Simulation summary

At the DFT-r2SCAN level, the (100) surface of Pu2Pd2In (P4/mbm) (3.7 Å film) (remark: not the ground state) shows a net magnetic moment of 2.3 μB/atom.
According to DFT-r2SCAN, tetragonal Nb4C5 (I4/m) has a volume of 12 Å³/atom.
At the MACE-MPA-0 (machine-learned potential) level, a neutral Si vacancy (next to 6 Cu, 2 Hf and 1 Ti) in Hf2TiCu4Si4 (C2/m) (33-atom cell, from the pure elements) shows a formation energy of 1.6 eV.
At the HISS+SOC level, the (010) surface of GaNbO4 (P2/c) (11.1 Å film) shows an ionization energy of 9.2 eV.